Computed values

Crystal  System  Functional  Remark  Result
Pca21 Y:HfO2 (6.25% Y on the cation sublattice, 1.56% compensating V_O on the O sublattice, dopants filling adjacent (001) cation planes in sequence)  polar–spacer layer exchange pathway, uniform ferroelectric switching in a Hf30Y2O63 supercell at zero stress  DFT-r2SCAN  not checked against measurements  reaction energy of polarization switching, E_final − E_initial, without dopant rearrangement 10.4 meV per formula unit; half the switched polarization along c 47.8 μC/cm2
Pca2₁ ZrO2 with 6.25% Er on cation sites, compensated by vacancies on 1.56% of O sites  (001) epitaxial film, biaxial strain of +2%, alloy modelled by one Zr30Er2O63 SQS, spatially uniform switching where the spacer layers turn polar and the polar layers turn into spacers  r2SCAN+rVV10  not checked against measurements  reaction energy of polarization switching, E_final − E_initial, without dopant rearrangement 8.6 meV per formula unit; half the switched polarization along c 40.9 μC/cm2
polar orthorhombic HfO2 (space group Pca2_1) with 6.25% of the cations replaced by La and 6.25% by Ta  (001) epitaxial film, biaxial strain of +2%, alloy modelled by one Hf28La2Ta2O64 SQS, spatially uniform switching where the spacer layers turn polar and the polar layers turn into spacers  r2SCAN+rVV10  not checked against measurements  reaction energy of polarization switching, E_final − E_initial, without dopant rearrangement -4.0 meV per formula unit; half the switched polarization along c 43.7 μC/cm2
Pca2₁ Hf0.5Zr0.5O2 with 18.8% Cr on cation sites, compensated by vacancies on 4.69% of O sites  zero external stress, single Hf13Zr13Cr6O61 SQS cell, concerted ferroelectric switching via tetragonal geometry  DFT-r2SCAN  not checked against measurements; an electronic state is unsure; the tetragonal structure is no minimum here, so the path may pass by others  reaction energy of polarization switching, E_final − E_initial, without dopant rearrangement 66.3 meV per formula unit; half the switched polarization along c 34.5 μC/cm2
polar orthorhombic (Pca21) Hf0.5Zr0.5O2 with La on 3.12% of the cation sites and H on 1.56% of the anion sites  zero stress, single Zr16Hf15LaO63H SQS cell, homogeneous polarization switching with polar and spacer layers interchanged  DFT-PBEsol  not checked against measurements  reaction energy of polarization switching, E_final − E_initial, without dopant rearrangement 13.7 meV per formula unit; half the switched polarization along c 52.3 μC/cm2
polar orthorhombic (Pca21) ZrO2 with Nd on 6.25% of the cation sites and compensating vacancies on 1.56% of the O sites  (111) film at +2% biaxial strain, one quasi-random Zr30Nd2O63 cell, uniform polarization reversal through the tetragonal structure  DFT-r2SCAN  not checked against measurements; the tetragonal structure is distorted  reaction energy of polarization switching, E_final − E_initial, without dopant rearrangement 22.8 meV per formula unit; half the switched polarization along c 37.9 μC/cm2
polar orthorhombic (Pca21) Hf0.5Zr0.5O2 with Sc on 3.12% of the cation sites and F on 1.56% of the anion sites  zero stress, single Zr16Hf15ScO63F SQS cell, homogeneous polarization switching with polar and spacer layers interchanged  DFT-PBEsol  not checked against measurements  reaction energy of polarization switching, E_final − E_initial, without dopant rearrangement 16.6 meV per formula unit; half the switched polarization along c 53.3 μC/cm2
wurtzite Zn0.67Mg0.33O doped with Ce (2.08% of cation sites), charge-compensated by cation vacancies (2.08% of cation sites)  0 GPa, one Zn30Mg16CeO48 quasirandom supercell, spatially uniform +P to −P switching through P6_3/mmc  DFT-PBEsol  not checked against measurements  reaction energy of polarization switching, E_final − E_initial, without dopant rearrangement 0.5 meV per formula unit; half the switched polarization along c 85.6 μC/cm2
polar orthorhombic ZrO2 (space group Pca2_1) with 6.25% of the cations replaced by La and 6.25% by Nb  film orientation (001), biaxial strain +2%, one Zr28La2Nb2O64 SQS, switching path: uniform, via tetragonal  DFT (LDA)  not checked against measurements; the tetragonal structure is no minimum here, so the path may pass by others  reaction energy of polarization switching, E_final − E_initial, without dopant rearrangement -5.6 meV per formula unit; half the switched polarization along c 47.2 μC/cm2
La-doped polar orthorhombic (Pca2_1) HfO2 with La on 6.25% of cation sites, compensating vacancies on 1.56% and uncompensated vacancies on 3.12% of the O sites  zero stress, single Hf30La2O61 SQS cell, homogeneous polarization switching with polar and spacer layers interchanged  DFT-PBEsol  not checked against measurements; an electronic state is unsure  reaction energy of polarization switching, E_final − E_initial, without dopant rearrangement 26.3 meV per formula unit; half the switched polarization along c 52.0 μC/cm2
polar orthorhombic (Pca21) HfO2 with Gd on 6.25% of the cation sites and compensating vacancies on 1.56% of the O sites  (111) film at +1% biaxial strain, one quasi-random Hf30Gd2O63 cell, uniform polarization reversal with the polar and spacer layers swapping roles  r2SCAN+rVV10  not checked against measurements  reaction energy of polarization switching, E_final − E_initial, without dopant rearrangement 16.3 meV per formula unit; half the switched polarization along c 46.0 μC/cm2; spontaneous polarization in the film thickness direction 26.4 μC/cm2
polar orthorhombic (Pca21) HfO2 with Al on 3.12% of the cation sites and P on 3.12% of the cation sites  stress-free, one quasi-random Hf30AlPO64 cell, uniform polarization reversal with the polar and spacer layers swapping roles  DFT-r2SCAN  not checked against measurements; a more distorted form of the stress-free polar phase is lower  reaction energy of polarization switching, E_final − E_initial, without dopant rearrangement -15.9 meV per formula unit; half the switched polarization along c 41.3 μC/cm2